Ru3RhAl4 (I4/mmm) was studied in DFT-r2SCAN, where its unscreened Drude plasma frequency ħω_p equals 6.51 eV, its minimum unscreened plasma energy over polarizations equals 6.23 eV, its lowest-energy plasmon equals 23.24 eV, its −Re(ε)/Im(ε) at a wavelength of 633 nm equals 0.05, its fraction of incident sunlight absorbed by an opaque specimen equals 37 % and its visible light transmission (VLT) through a 10 nm film equals 50 %.

Within DFT-r2SCAN, CaRh2Al2 (P4/mbm) is found to have an unscreened Drude plasma frequency ħω_p of 4.50 eV, a minimum unscreened plasma energy over polarizations of 4.36 eV, a lowest-energy plasmon of 14.75 eV, a −Re(ε)/Im(ε) at a wavelength of 633 nm of 0.14, a fraction of incident sunlight absorbed by an opaque specimen of 48 % and a visible light transmission (VLT) through a 10 nm film of 34 %.

Within DFT-r2SCAN, TiFeZn (I4mm) is found to have an unscreened Drude plasma frequency ħω_p of 3.84 eV, a minimum unscreened plasma energy over polarizations of 2.21 eV, a lowest-energy plasmon of 15.00 eV, a fraction of incident sunlight absorbed by an opaque specimen of 47 %, a visible light transmission (VLT) through a 10 nm film of 22 % and an energy width ΔE of the hyperbolic window of 0.13 eV.

Within DFT-r2SCAN, NdPdGa (Pnma) is found to have an unscreened Drude plasma frequency ħω_p of 3.26 eV, a minimum unscreened plasma energy over polarizations of 2.81 eV, a lowest-energy plasmon of 12.97 eV, a −Re(ε)/Im(ε) at a wavelength of 633 nm of 0.33, a fraction of incident sunlight absorbed by an opaque specimen of 39 % and a visible light transmission (VLT) through a 10 nm film of 34 %.

InTi4S8 (R-3m) was studied in DFT-r2SCAN, where its unscreened Drude plasma frequency ħω_p equals 1.96 eV, its minimum unscreened plasma energy over polarizations equals 0.98 eV, its lowest-energy plasmon equals 7.44 eV, its fraction of incident sunlight absorbed by an opaque specimen equals 63 %, its visible light transmission (VLT) through a 10 nm film equals 44 % and its energy width ΔE of the hyperbolic window equals 0.05 eV.

YPt2Si (Pnma) was studied in DFT-r2SCAN, where its unscreened Drude plasma frequency ħω_p equals 2.88 eV, its minimum unscreened plasma energy over polarizations equals 2.33 eV, its lowest-energy plasmon equals 18.06 eV, its fraction of incident sunlight absorbed by an opaque specimen equals 49 %, its visible light transmission (VLT) through a 10 nm film equals 23 % and its energy width ΔE of the hyperbolic window equals 0.00 eV.

Y2Ni4GaSi3 (P-4m2) was studied in DFT-r2SCAN, where its unscreened Drude plasma frequency ħω_p equals 4.68 eV, its minimum unscreened plasma energy over polarizations equals 3.52 eV, its lowest-energy plasmon equals 16.98 eV, its −Re(ε)/Im(ε) at a wavelength of 633 nm equals 0.14, its fraction of incident sunlight absorbed by an opaque specimen equals 40 % and its visible light transmission (VLT) through a 10 nm film equals 36 %.

ScHfCu4 (P4/mmm) was studied in DFT-r2SCAN, where its unscreened Drude plasma frequency ħω_p equals 3.76 eV, its minimum unscreened plasma energy over polarizations equals 2.29 eV, its lowest-energy plasmon equals 13.19 eV, its fraction of incident sunlight absorbed by an opaque specimen equals 49 %, its visible light transmission (VLT) through a 10 nm film equals 23 % and its energy width ΔE of the hyperbolic window equals 0.00 eV.

Within DFT-r2SCAN, ZnGa2Bi2 (P4/mbm) is found to have an unscreened Drude plasma frequency ħω_p of 7.24 eV, a lowest-energy plasmon of 13.70 eV, a −Re(ε)/Im(ε) at a wavelength of 633 nm of 2.0, a fraction of incident sunlight absorbed by an opaque specimen of 15 %, a visible light transmission (VLT) through a 10 nm film of 19 % and an energy width ΔE of the hyperbolic window of 0.00 eV.

Within DFT-r2SCAN, NbMoRu (P4/nmm) is found to have an unscreened Drude plasma frequency ħω_p of 4.61 eV, a minimum unscreened plasma energy over polarizations of 4.19 eV, a lowest-energy plasmon of 11.17 eV, a −Re(ε)/Im(ε) at a wavelength of 633 nm of 0.01, a fraction of incident sunlight absorbed by an opaque specimen of 35 % and a visible light transmission (VLT) through a 10 nm film of 10 %.

Sc3RhIn2AlGe2 (Amm2) was studied in DFT-r2SCAN, where its unscreened Drude plasma frequency ħω_p equals 2.69 eV, its lowest-energy plasmon equals 14.75 eV, its fraction of incident sunlight absorbed by an opaque specimen equals 50 %, its visible light transmission (VLT) through a 10 nm film equals 21 %, its energy width ΔE of the hyperbolic window equals 0.00 eV and its interband ε2 averaged over 800–2500 nm equals 17.

LaAg2Al (Pnma) was studied in DFT-r2SCAN, where its unscreened Drude plasma frequency ħω_p equals 2.32 eV, its minimum unscreened plasma energy over polarizations equals 2.26 eV, its lowest-energy plasmon equals 11.25 eV, its −Re(ε)/Im(ε) at a wavelength of 633 nm equals 0.26, its fraction of incident sunlight absorbed by an opaque specimen equals 40 % and its visible light transmission (VLT) through a 10 nm film equals 25 %.

Within DFT-r2SCAN, Rh3Bi (Pm-3m) is found to have an unscreened Drude plasma frequency ħω_p of 3.34 eV, a lowest-energy plasmon of 17.40 eV, a fraction of incident sunlight absorbed by an opaque specimen of 36 %, a visible light transmission (VLT) through a 10 nm film of 6 % and an interband ε2 averaged over 800–2500 nm of 34.

Within r2SCAN+rVV10, PaHSeCl (R3m) is found to have an unscreened Drude plasma frequency ħω_p of 0.67 eV, a minimum unscreened plasma energy over polarizations of 0.36 eV, a lowest-energy plasmon of 12.14 eV, a fraction of incident sunlight absorbed by an opaque specimen of 79 %, a visible light transmission (VLT) through a 10 nm film of 84 % and an energy width ΔE of the hyperbolic window of 0.00 eV.

Within DFT-r2SCAN, CuAu-I-type MnPt is found to have an unscreened Drude plasma frequency ħω_p of 2.63 eV, a lowest-energy plasmon of 21.71 eV, an interband absorption onset energy of 0.43 eV, a fraction of incident sunlight absorbed by an opaque specimen of 39 %, a visible light transmission (VLT) through a 10 nm film of 9 % and an energy width ΔE of the hyperbolic window of 0.00 eV.

Within DFT-r2SCAN, La4PdAu3 (Pmm2) is found to have an unscreened Drude plasma frequency ħω_p of 3.88 eV, a minimum unscreened plasma energy over polarizations of 3.48 eV, a lowest-energy plasmon of 11.74 eV, a −Re(ε)/Im(ε) at a wavelength of 633 nm of 0.55, a fraction of incident sunlight absorbed by an opaque specimen of 40 % and a visible light transmission (VLT) through a 10 nm film of 40 %.

AuZn2 (Cmcm) was studied in DFT-r2SCAN, where its unscreened Drude plasma frequency ħω_p equals 8.36 eV, its minimum unscreened plasma energy over polarizations equals 7.79 eV, its lowest-energy plasmon equals 11.95 eV, its −Re(ε)/Im(ε) at a wavelength of 633 nm equals 0.72, its fraction of incident sunlight absorbed by an opaque specimen equals 25 % and its visible light transmission (VLT) through a 10 nm film equals 22 %.

Within DFT-r2SCAN, Ni2Cu (I4/mmm) is found to have an unscreened Drude plasma frequency ħω_p of 4.87 eV, a minimum unscreened plasma energy over polarizations of 4.12 eV, a lowest-energy plasmon of 11.01 eV, a −Re(ε)/Im(ε) at a wavelength of 633 nm of 0.75, a fraction of incident sunlight absorbed by an opaque specimen of 28 % and a visible light transmission (VLT) through a 10 nm film of 23 %.

Within DFT-r2SCAN, MoFeCo6 (P4/mmm) is found to have an unscreened Drude plasma frequency ħω_p of 4.04 eV, a −Re(ε)/Im(ε) at a wavelength of 633 nm of 0.24, a fraction of incident sunlight absorbed by an opaque specimen of 32 %, a visible light transmission (VLT) through a 10 nm film of 11 %, an energy width ΔE of the hyperbolic window of 0.00 eV and an interband ε2 averaged over 800–2500 nm of 59.

Within DFT-r2SCAN, ScPd2Sb (Pmmn) is found to have an unscreened Drude plasma frequency ħω_p of 1.94 eV, a minimum unscreened plasma energy over polarizations of 1.71 eV, a lowest-energy plasmon of 12.47 eV, a fraction of incident sunlight absorbed by an opaque specimen of 48 %, a visible light transmission (VLT) through a 10 nm film of 25 % and an energy width ΔE of the hyperbolic window of 0.00 eV.

Zr2Rh3In (P-3m1) was studied in DFT-r2SCAN, where its unscreened Drude plasma frequency ħω_p equals 3.31 eV, its minimum unscreened plasma energy over polarizations equals 3.26 eV, its lowest-energy plasmon equals 13.24 eV, its fraction of incident sunlight absorbed by an opaque specimen equals 49 %, its visible light transmission (VLT) through a 10 nm film equals 31 % and its energy width ΔE of the hyperbolic window equals 0.00 eV.

Within DFT-r2SCAN, Ir3Te4Se2 (C2/m) is found to have an unscreened Drude plasma frequency ħω_p of 2.01 eV, a minimum unscreened plasma energy over polarizations of 1.45 eV, a lowest-energy plasmon of 20.40 eV, a fraction of incident sunlight absorbed by an opaque specimen of 55 %, a visible light transmission (VLT) through a 10 nm film of 25 % and an energy width ΔE of the hyperbolic window of 0.08 eV.

Within DFT-r2SCAN, Ag6Au5Bi (Cmmm) is found to have an unscreened Drude plasma frequency ħω_p of 5.71 eV, a minimum unscreened plasma energy over polarizations of 5.04 eV, a −Re(ε)/Im(ε) at a wavelength of 633 nm of 1.7, a fraction of incident sunlight absorbed by an opaque specimen of 21 %, a visible light transmission (VLT) through a 10 nm film of 34 % and an energy width ΔE of the hyperbolic window of 0.00 eV.

Within DFT-r2SCAN, Co4Rh3 (I4/mmm) is found to have an unscreened Drude plasma frequency ħω_p of 6.64 eV, a minimum unscreened plasma energy over polarizations of 5.40 eV, a −Re(ε)/Im(ε) at a wavelength of 633 nm of 0.58, a fraction of incident sunlight absorbed by an opaque specimen of 26 %, a visible light transmission (VLT) through a 10 nm film of 16 % and an energy width ΔE of the hyperbolic window of 0.00 eV.